Calculated properties

r2SCAN meta-GGA run on Ru5Rh3 in Pmm2 finished: interband ε2 (0.5 eV) = 164, interband ε2 (0.75 eV) = 98, interband ε2 (1 eV) = 69, interband ε2 (1.25 eV) = 56, interband ε2 (1.5 eV) = 50, interband ε2 (2 eV) = 49
r2SCAN meta-GGA run on Sc6P3Se2S in C2/m finished: states at the Fermi level = 0.38 per eV per atom